According to RPBE//r2SCAN+rVV10, the reaction ZrCl4 → ZrCl3* + Cl* (dissociative adsorption) on clean α-quartz SiO2(0001) terminated with Si–O–Si bridges (1.44 nm² surface cell) (remark: r2SCAN+rVV10 missed its lab check on barriers; may be largely strain) has an activation energy from the adsorbed state of 4.55 eV, an energy of the transition state with respect to the infinitely separated reactants of 4.80 eV and an overall ΔE‡ (greatest rise from any state to any that follows it) of 4.85 eV. At the r2SCAN+rVV10 level, the reaction HfI3* + F* → Hf vacancy + HfFI3(g) at a top Hf atom (originally bonded to 6 F) on amorphous HfOF2 (1.39 nm² cell) (remark: not checked against measurements; a state may be metastable; one site of one small amorphous model) shows a desorption energy (E_des) of the etch product of 2.49 eV. According to harmonic transition-state theory on RPBE//rev-vdW-DF2, the reaction Ni(tmeda)(CH3)Cl* + H* → Ni(tmeda)Cl* + CH4* on Al-terminated NiAl(100) (tmeda: tetramethylethylenediamine) has a log10 of the reverse rate coefficient in s⁻¹ per surface site at 300 °C, for unit coverages of the reacting species of -7.8. According to r2SCAN molecular dynamics, the recoil ejection of Al from the surface of initially bare Al(110), then modified (added O: 8.9 per nm²) (kick along the outward normal to the Al atom, which has 2 Al-Al and 4 Al-O bonds to the surface and lies 0.49 Å below the highest atom, 0.90 nm² cell at 0 K) (remark: this method missed its lab check on differences between elements' cohesive energies) has a minimum recoil energy for ejection of 14.8 eV and a recoil threshold in units of the frozen-atom removal energy of 1.12. According to r2SCAN meta-GGA, cleavage fracture on (10-10) planes in trigonal Pd-Al compound Pd2Al3 (P-3m1, trigonal) (D5_13 structure, cut at an interplanar spacing of 1.22 Å, one fracture surface Al-terminated, the other terminated by both Pd and Al) has a cohesive stress at a rigid separation of 0.15 Å of 10.9 GPa, a cohesive stress at a rigid separation of 0.3 Å of 16.9 GPa, a cohesive stress at a rigid separation of 0.45 Å of 19.8 GPa, a cohesive stress at a rigid separation of 0.6 Å of 20.5 GPa, a cohesive stress at a rigid separation of 0.8 Å of 19.4 GPa and a cohesive stress at a rigid separation of 1.05 Å of 16.8 GPa. At the r2SCAN meta-GGA level, an In atom (bonded to 5 O; 2.87 Å from the defect) at interstitial H (charge -1; as H on metal; nearest metals Zn at 1.6 Å, Zn at 1.7 Å, In at 2.9 Å, In at 3.3 Å and Zn at 3.6 Å) in amorphous In-Zn oxide (In:Zn = 2:1) (remark: not checked against measurements; a learned potential made the glass; usually not the lowest form at this charge; includes a lasting rearrangement of the glass; without the cell's charged background, about 0.2 eV higher per unit of positive charge; with the core hole its sign may differ) shows an initial-state In 1s binding energy relative to the average for indium in the defect-free film of 0.34 eV and an initial-state ΔBE(In 1s) vs. the same atom without the defect of 0.40 eV. According to HSE06 hybrid DFT, Sc on Al's site in GaAlSb2 (P-4m2) (an ordered alloy) has a sole stable charge state of 0.00 e. According to r2SCAN meta-GGA, an O atom (bonded to 2 In and 1 Zn; 3.07 Å from the defect) at interstitial H (charge -1; as H on metal; nearest metals In at 1.9 Å, Zn at 2.0 Å, In at 2.2 Å, In at 3.2 Å and In at 3.2 Å) in indium zinc oxide (amorphous, 1 In per 2 Zn) (remark: such values missed their lab check; a learned potential made the glass; usually not the lowest form at this charge; the sign means little, as η is near 1) has a ¹⁷O NMR quadrupolar coupling parameter C_Q of -3.99 MHz and a ηQ of 0.93. At the DFT (PBEsol) level, diffusion of interstitial calcium in A-La2O3 (path: the lowest for long-range travel within one plane, charge +2) (remark: not checked against measurements) shows an E_mig of 1.68 eV, a migration volume (positive if pressure raises the barrier) of 20.7 Å3, a rate of change of the diffusion barrier with equibiaxial tensile strain in the (001) plane of 289 meV/%, a min. dE_m/dε over orientations (uniaxial stress ∥ [100], tensile ε > 0) of 27 meV/% and a max. dE_m/dε over orientations (uniaxial stress ∥ [100], tensile ε > 0) of 79 meV/%. According to r2SCAN ΔSCF on r2SCAN+rVV10 geometries, a C atom (bonded to 3 H and C; 2.3 Å above the adsorbate-free surface's top heavy atom) of intact adsorbed SiH2(NEt2)2 on β-Si3N4 (0001) surface without adsorbates (coverage = 0.67/nm2) (remark: its lab check passed, but had no case like this; the surface is metastable, as it has a lower form; partly dissociated, with a bond stretched by over 18%; at best metastable, as a reacted form is lower) has a binding energy Eb of the carbon 1s level with respect to the vacuum level of the surface without adsorbates (calibrated to one measured line) of 289.93 eV. At the PBEsol ΔSCF on r2SCAN+rVV10 geometries level, a Hf atom (in C9H24HfN3; bonded to 3 N, and to O of the surface) of the adsorbed product of the step O-H* + Hf(NEtMe)4 → O-Hf(NEtMe)3* + HNEtMe on Al2O3(0001) (α phase, hydroxylated, terminal OH: 5.1 nm⁻², bridging OH: 5.1 nm⁻²) (coverage = 0.73/nm2) (remark: not checked against measurements; the product may have lower forms; less sure for a transition metal in a compound) shows a hafnium 4f7/2 photoemission binding-energy shift ΔEb, referenced to Hf bound to 4 N in tetrakis(ethylmethylamino)hafnium gas of -0.26 eV. According to optB88-vdW//rev-vdW-DF2, CCH2CHCC* → CCHCHCC* + H* on Ir(100) (remark: not checked against measurements) has a ΔEr (each adsorbed species calculated separately) of -0.06 eV. At the HSE06 hybrid DFT level, lithium substituting for gallium complexed with a vacancy on the nitrogen sublattice in GaN (gallium nitride) (charge 0, spin 1/2, about Cs symmetry, nucleus: Ga with 4 N at 1.93 to 1.99 Å, 5.27 Å from the atom with the most spin, mean of 2 alike) (remark: this charge is never the stable one) shows a ⁶⁹Ga quadrupolar coupling constant CQ of 15.0 MHz, a quadrupolar asymmetry parameter ηQ of 0.36, a Voronoi spin population of the atom of 0.004 electrons, a site-projected net spin of s character (PAW sphere) of 0.001 electrons, a l = 1 component of the spin population in the atom's PAW sphere of 0.002 electrons and a d-orbital spin population in the atom's PAW sphere of 0.001 electrons. At the LAK on r2SCAN geometries level, an O atom (bonded to 2 In, 1 Ga and 2 Zn; 3.07 Å from the defect) at an O vacancy (charge +2; the missing O was bonded to 2 In and 1 Zn; nearest metals In at 2.3 Å, In at 2.5 Å, Zn at 2.8 Å, Ga at 2.9 Å and Ga at 3.0 Å) in a-In–Ga–Zn–O with cation ratio In:Ga:Zn = 2:1:3 (remark: such values missed their lab check; a learned potential made the glass; the sign means little, as η is near 1) shows a ¹⁷O NMR quadrupolar coupling parameter C_Q of 3.21 MHz. At the r2SCAN ΔSCF on r2SCAN+rVV10 geometries level, a C atom (in C16H40N4Ta; bonded to 2 H, N and C; one of 6 alike) of reacted Ta(NtBu)(NEt2)3 (turned into C16H40N4Ta (with H from the slab, on O)) on hydroxylated monoclinic HfO2(-111) surface (2.3 terminal OH/nm², 2.3 bridging OH/nm²) (coverage = 0.57/nm2) (remark: not checked against measurements; other products may be lower) shows a core-level C 1s binding-energy shift (relative to C bonded to 2 H, N and C in gaseous Ta(NtBu)(NEt2)3, a mean over 6 such atoms) of -0.49 eV, an initial-state part of the C 1s shift (relative to C bonded to 2 H, N and C in gaseous Ta(NtBu)(NEt2)3, a mean over 6 such atoms) of 0.45 eV and a final-state (screening) part of the C 1s shift (relative to C bonded to 2 H, N and C in gaseous Ta(NtBu)(NEt2)3, a mean over 6 such atoms) of -0.94 eV. According to DD-PBE0 on HSE06 geometries, Au on Si's site next to interstitial Mn in diamond cubic Si (Fd-3m) (charge +1, spin 3/2, about C3v symmetry, nucleus: Mn with 9 Si at 2.51 to 2.77 Å and 1 Au at 2.57 Å, part of the defect and with the most spin) (remark: not checked against measurements; may be spin-contaminated; sensitive to the k-mesh) has a ⁵⁵Mn quadrupole coupling constant CQ of -32.4 MHz.